Within r2SCAN on HSE06 geometries, Si on Hf's site next to Si on Hf's site in HfO2 in Pca21 (charge -1, spin 1/2, about C1 symmetry, nucleus: O with 1 Si at 1.67 Å and 2 Hf at 2.05 to 2.24 Å, 1.67 Å from the atom with the most spin) (remark: this charge is never the stable one; the electron may be partly the host's own; in a test radical the isotropic part was over 25% off the all-electron value) is found to have an isotropic ¹⁷O hyperfine constant A_iso of -46.0 MHz and an anisotropic part b of the ¹⁷O hyperfine interaction (A∥ = a_iso + 2b) of -7.25 MHz.
Within DFT (PBEsol), the band of the O-H stretch of weakly hydrogen-bonded OH bonded to Ga (the higher in wavenumber of 2 such; one mode per cell) on GaN(0001), with OH on three in four of the top Ga atoms and H2O on the rest (1.0 nm² cell) (remark: the slab has an unscreened polarization field; another conformer than in r2SCAN+rVV10) is found to have an average length of the stretching bonds of 0.975 Å.
Randomly distributed W_Al substitutional defects in scandium trialuminide in Pm-3m (c = 5.8/100 per lattice site, or 8% relative to Al sites only) was studied in DFT (PBEsol), where its shortest W–W distance equals 2.53 Å, its shortest W–Sc distance equals 2.81 Å, its shortest W–Al distance equals 2.72 Å, its shortest Sc–Sc distance equals 3.96 Å, its shortest Sc–Al distance equals 2.78 Å and its shortest Al–Al distance equals 2.73 Å.
Within PBEsol + SOC + Landauer transport, the Si-doped Σ3 (110) twist grain boundary of bcc W (substitutional solute on the W site, 2.35 atoms nm⁻²) (remark: the same calculation in r2SCAN missed its lab check on pure metals' clean boundaries; the functionals differ widely on the added resistance; may not be converged) is found to have a solute-induced increase in specific grain boundary resistance of 0.050 fΩ m², a resistance–area product (RA) of 1.70 fΩ m², a mean electron reflectance of 56.0 % and a specific Landauer conductance (per unit area) of 0.3300 ×10¹⁵ S/m².
Within ωB97M-V/SMD//B3LYP-D4, Si-O bond breaking by F⁻(aq) in SiO2 modeled as a SiF3-OSi(OH)3 cluster (6 added explicit waters, c(etchant) = 1 mol/L, along the associative path) (remark: this method missed its lab check; the change with temperature is unreliable) is found to have a free energy of activation ΔG_act (80 °C, max. rise from reactants or any prior minimum) of 26.7 kJ mol⁻¹ and a log10(k_Eyring/s⁻¹) per bond at 80 °C with 1 mol/L etchant of 8.9.
the reaction Rh(acac)(cod)* → Rh(acac)* + cod* on Rh(111) precovered with 0.6 acac per nm² (1.57 nm² cell, acac: acetylacetonate, cod: 1,5-cyclooctadiene) was studied in rev-vdW-DF2 (remark: this method missed its lab check on clean surfaces' barriers; the clean surface's value is doubtful; DFT didn't follow the whole path), where its transition-state destabilisation relative to the clean surface, both energies referenced to the gas (positive = less stable) equals 0.31 eV.
Within rev-vdW-DF2, the reaction Zn(Me-amd)(C2H5)* → Zn(Me-amd)* + C2H5* on Co(0001) (Me-amd: N,N'-dimethylacetamidinate) (remark: an earlier saddle may be higher; a reactant or product has no intact minimum) is found to have a stretched Zn-C bond length in the TS geometry (bond breaking) of 2.96 Å, a rigid-slab imaginary frequency at the first-order saddle point, given as a positive number of 74 1/cm and a transition-state net Bader charge of the adsorbate of -0.79 e.
Within LAK on r2SCAN geometries, heavily indium-doped ZnTe (F-43m, 1.1×10²¹ dopant atoms/cm³ on 6.25% of the zinc sites) (without spin-orbit coupling, r2SCAN+rVV10 cell size and shape kept as before doping, periodically spaced neutral dopants) (remark: not checked against measurements; its carriers are neither clearly free nor bound) is found to have a mean energy of the minority-spin In s level in the conduction band (above the valence band edge) of 2.38 eV, a bottom of the minority-spin In s level in the conduction band (above the valence band edge) of 2.10 eV, a top of the minority-spin In s level in the conduction band (above the valence band edge) of 2.50 eV, a filling of the minority-spin In s level in the conduction band of 0.0 % and a share on In of the minority-spin In s level in the conduction band of 35 %.
zb-GaN:Ca,Ge with Ca on 12.5% and Ge on 12.5% of cation sites (fully relaxed Ga36Ca6Ge6N48 supercell, one special quasi-random structure) was studied in HSE06 on r2SCAN+rVV10 geometries (remark: not checked against measurements), where its VBM position with the wurtzite VBM as zero, anion-aligned equals -0.15 eV and its conduction band minimum relative to that of the wurtzite phase, anion-aligned equals 0.00 eV.
Si on the C site neighboring a Sc substitutional on Si (SiC–ScSi) in 4H-carborundum (4H polytype, charge 0, spin 1/2, on the quasi-cubic site of C and the quasi-cubic site of Si, about C3v symmetry, nucleus: Si with 4 C at 1.90 Å, 3.22 Å from the atom with the most spin) was studied in HSE06 hybrid DFT (remark: the isotropic part lacks core polarization), where its ²⁹Si HFC Axx (principal value of smallest magnitude) equals -25.6 MHz, its median-magnitude eigenvalue of A(²⁹Si) equals -25.6 MHz and its largest-magnitude principal component of A(²⁹Si) equals -26.7 MHz.
Within transition-state theory with Eckart tunneling on ωB97M-V//ωB97X-D3(BJ), the gas-phase silylation reaction MoOF4 + Si2Cl6 → MoO(SiCl3)F3 + SiCl3F (remark: not checked against measurements) is found to have a log₁₀ of the rate coefficient in cm³ molecule⁻¹ s⁻¹ at 100 °C in the high-pressure limit of -36.7, a log₁₀ of the rate coefficient in cm³ molecule⁻¹ s⁻¹ at 200 °C in the high-pressure limit of -32.2, a log₁₀ of the rate coefficient in cm³ molecule⁻¹ s⁻¹ at 300 °C in the high-pressure limit of -29.2 and a log₁₀ of the rate coefficient in cm³ molecule⁻¹ s⁻¹ at 400 °C in the high-pressure limit of -27.1.
An O atom (neighbours Ga at 1.89 Å (which has 4 O), Ga at 1.93 Å (4 O), Zn at 2.04 Å (4 O), Zn at 2.12 Å (4 O); 2.56 Å from the defect) at an O vacancy holding one H (charge +1; as H on metal; the missing O was bonded to 2 Ga and 1 Zn; nearest metals Ga at 1.7 Å, Zn at 2.2 Å, Ga at 2.9 Å, Ga at 3.0 Å and Zn at 3.3 Å) in amorphous In-Ga-Zn-O (In:Ga:Zn = 1:2:1) was studied in LAK on r2SCAN geometries (remark: such values missed their lab check; a learned potential made the glass; includes a lasting rearrangement of the glass; the sign means little, as η is near 1), where its electric quadrupole coupling constant C_Q of the O-17 nucleus equals 3.10 MHz and its quadrupole asymmetry parameter η equals 0.91.